DFT results

| compound | space group | theory | volume [Å³/atom] |
|---|---|---|---|
| ZrSn2O4 | I4/mmm, No. 139 | DFT (r2SCAN) | 15 |
| Pb2TiO6 | Pbcn, No. 60 | r²SCAN+rVV10 | 12 |